Simulation summary

Task: estimate the PET-OMat-S (machine-learned potential) result for a neutral Ru vacancy defect (VRu) (next to 12 Mn, 3 Nb and 1 Ru) in Mn8NbRu3 [P3m1, trigonal] (36-atom cell, from the pure elements).
Answer: E_f 3.46 eV

Q: What does DFT (r2SCAN) give for a neutral Na-on-Bi antisite (NaBi) in AcBiNa2Se4 [P2/m, monoclinic] (32-atom cell, from the pure elements)?
A: The E_f is 1.02 eV.

Q: What does DFT-PBEsol give for a neutral Cu vacancy defect (VCu) (site 5 of 6) in Ag5AlCu6 [Cm, monoclinic] (36-atom cell, from the pure elements)?
A: The E_f is 0.87 eV.

Q: What does DFT (LDA) give for a neutral Y vacancy defect (VY) (site 1 of 2) in AlN6Sc3Y2 [C2, monoclinic] (48-atom cell, from the pure elements) (remark: doubtful: it includes the strain energy of another functional's geometry)?
A: The E_f is 9.07 eV.

Task: estimate the DFT-PBEsol result for a neutral Ge vacancy defect (VGe) in GeMg2O4 [Fddd, orthorhombic] (28-atom cell, from the pure elements).
Answer: E_f 11.14 eV

Task: estimate the HSE06+D3(BJ) result for a neutral F vacancy defect (VF) in AsFO [Pna21, orthorhombic] (24-atom cell, from the pure elements) (remark: doubtful: it includes the strain energy of another functional's geometry).
Answer: E_f 4.20 eV

Q: What does PET-OMAD-S (machine-learned potential) give for a neutral Cu vacancy defect (VCu) (site 3 of 5) in ordered Cu7In0.5Ga0.5 [P4/mmm, tetragonal] (32-atom cell, from the pure elements)?
A: The E_f is 0.45 eV.

Q: What does hybrid DFT (HSE06) give for a neutral Na vacancy defect (VNa) in NaO2Rb5Te [P4/mmm, tetragonal] (36-atom cell, from the pure elements) (remark: doubtful: it includes the strain energy of another functional's geometry)?
A: The E_f is 2.38 eV.

Q: What does r2SCAN+SOC give for a neutral Ti-on-Ta antisite (8-fold site) in TiTa [P4/mmm] (32-atom cell, Ti-rich)?
A: The E_f is 0.26 eV.

Task: estimate the DFT (r2SCAN) result for a neutral Ga interstitial in Co2Ga3 [P-3m1] (30-atom cell, Ga-rich).
Answer: E_f 0.15 eV

Q: What does DFT-PBEsol give for a neutral Sr vacancy defect (VSr) in ordered Sr0.5Ca1.5Zn [P4mm, tetragonal] (24-atom cell, from the pure elements)?
A: The E_f is 1.52 eV.

Q: What does DFT (r2SCAN) give for a neutral N-on-C antisite (NC) (site 2 of 2) in C2N3Ta4W [Cm, monoclinic] (30-atom cell, from the pure elements)?
A: The E_f is -1.87 eV.

Task: estimate the DFT-PBEsol result for a neutral Sr-on-Mg antisite (SrMg) in Ag2Mg2Sn2Sr [R-3m, rhombohedral] (28-atom cell, from the pure elements).
Answer: E_f 0.51 eV

Q: What does hybrid DFT (HSE06) give for a neutral O vacancy defect (VO) (site 1 of 3) in CaNbO6Sr2 [P21/c, monoclinic] (40-atom cell, from the pure elements) (remark: doubtful: it includes the strain energy of another functional's geometry)?
A: The E_f is -2.23 eV.

Q: What does TM give for a neutral H interstitial (H(i)) in Al5Ti [Cmmm, orthorhombic] (36-atom cell, Al-rich) (remark: doubtful: it includes the strain energy of another functional's geometry)?
A: The E_f is 0.42 eV.

Q: What does DFT (LDA) give for a neutral Zr vacancy in ZrTi2N [Cmmm] (36-atom cell, from the pure elements) (remark: doubtful: it includes the strain energy of another functional's geometry)?
A: The E_f is 4.79 eV.

Q: What does r2SCAN+SOC give for a neutral As vacancy defect (VAs) in AsBePSn [Cc, monoclinic] (32-atom cell, from the pure elements) (remark: doubtful: it includes the strain energy of another functional's geometry)?
A: The E_f is 2.12 eV.

Q: What does MACE-MPA-0 (machine-learned potential) give for a neutral Na-on-Ag antisite in Na2AgAsS4 [I-4] (32-atom cell, from the pure elements)?
A: The E_f is -1.74 eV.

Task: estimate the DFT (r2SCAN) result for a neutral As vacancy (next to 2 Ga and 2 In) in In2Ga3PAs4 [Cm] (30-atom cell, from the pure elements).
Answer: E_f 2.90 eV

Task: estimate the DFT-PBEsol result for a neutral Ar interstitial (Ar(i)) in Ca5HP3 [P63/mcm, hexagonal] (36-atom cell, from the pure elements).
Answer: E_f 3.69 eV

Q: What does r2SCAN+D3(BJ)-ATM give for a neutral Ti-on-Nb antisite in Ti3Nb2Al2C3 [R-3m] (40-atom cell, from the pure elements)?
A: The E_f is -0.37 eV.

Q: What does PET-OMAD-S (machine-learned potential) give for a neutral Rh vacancy (10-fold site) in CuRh2Sn2 [Pmma] (30-atom cell, from the pure elements)?
A: The E_f is 0.79 eV.

Task: estimate the SevenNet-0 (machine-learned potential) result for a neutral Nb vacancy defect (VNb) in AlCoMo3Nb3 [R3, rhombohedral] (32-atom cell, from the pure elements).
Answer: E_f 2.72 eV

Task: estimate the DFT-PBEsol result for a neutral Co-on-Al antisite (12-fold site) in TiCo2Al5 [I4/mmm] (32-atom cell, from the pure elements).
Answer: E_f 0.87 eV